BaH(OH) (space group P4/nmm, #129)
functional: DFT-r2SCAN
calculated energy gap: 3.31 eV

Rb₄KHg₃F₁₂ (space group Im3̄m, #229)
functional: DFT-HSE06
calculated energy gap: 0.00 eV

CaNi₂Zn₄ (space group I4/mmm, #139)
functional: DFT-r2SCAN
calculated energy gap: 0.00 eV

Al2SbAs (space group P-4m2)
functional: r²SCAN+rVV10
calculated energy gap: 1.03 eV

NaUO₃ (space group Pnma, #62)
functional: DFT-HSE06
calculated energy gap: 3.78 eV

Li2ZnGe (space group P63/mmc)
functional: DFT-r2SCAN
calculated energy gap: 0.00 eV

TaO(PO₄) (space group Pnma, #62)
functional: DFT-HSE06
calculated energy gap: 4.60 eV

LiAg₅Br₂Cl₄ (space group Amm2, #38)
functional: DFT-HSE06
calculated energy gap: 2.53 eV

Li₂CuI₃ (space group Cc, #9)
functional: r²SCAN+rVV10
calculated energy gap: 3.06 eV

SrPa(BO3)2 (space group R-3)
functional: DFT-HSE06
calculated energy gap: 3.02 eV

FeThBr6 (space group C2/c)
functional: DFT-HSE06
calculated energy gap: 3.66 eV

La₄MgZn₅ (space group P4/mmm, #123)
functional: DFT-r2SCAN
calculated energy gap: 0.00 eV